DFT results

When triclinic Nd₂Cu(SO₄)₂(TeO₃)₂ [No. 2] (at T = 300 K) is calculated with DFT-r2SCAN, the frequency at 90% cumulative lattice thermal conductivity is 182 cm-1.